{"formula": "HfO2", "sg": "Pca21", "case": "Al on Hf's site, charge +1, spin 1, about C1 symmetry, nucleus: Hf with 7 O at 2.08 to 2.22 Å, 2.16 Å from the atom with the most spin", "xc": "hybrid DFT (HSE06)", "remark": "a lower, rearranged state exists; the electron may be partly the host's own; the isotropic part lacks core polarization", "smallest-magnitude principal value of the ¹⁷⁷Hf hyperfine tensor [MHz]": -9.35, "¹⁷⁷Hf principal hyperfine coupling constant (middle by magnitude) [MHz]": -9.75, "principal component of A(¹⁷⁷Hf) with the largest absolute value [MHz]": -10.8}